When Mg2Cd3AuCu2 (C222) is calculated with vdW-DF-C09, the average volume per atom is 16.9 A^3/atom.
When Ba2ULi2S5 (C2/m) is calculated with r2SCAN meta-GGA, the average volume per atom is 24.6 A^3/atom.